DFT results

We ran r2SCAN on a (101) slab of B3 Os2 Ru1 Zr3 (Pmma, no. 51) and found that its E_vac − E_F is 3.84 eV.
When a (110) slab of Al2 Rh1 (I4/mmm, no. 139) is calculated with PBEsol, the E_vac − E_F is 4.62 eV.
When a (10-12) slab of Be1 Si1 Sr1 (P63/mmc, no. 194) is calculated with r2SCAN, the E_vac − E_F is 3.20 eV.
When a (103) slab of Ir3 Mn2 Ru1 (P4/mmm, no. 123) is calculated with r2SCAN, the E_vac − E_F is 5.07 eV.
When a (0001) slab of B1 In1 Ti1 (P-6m2, no. 187) is calculated with PBEsol, the E_vac − E_F is 4.12 eV.
We ran r2SCAN+rVV10 on a (021) slab of Ca4 Na2 O4 Sn3 Sr5 (Cmmm, no. 65) and found that its E_vac − E_F is 2.38 eV.
We ran r2SCAN on the (110) surface of Lu6Fe4Pd5 (Cmmm) and found that its E_vac − E_F is 3.63 eV.
We ran r2SCAN on a (0001) slab of Ge3 Rh5 (P63/mcm, no. 193) (another cut of the same face) and found that its E_vac − E_F is 4.46 eV.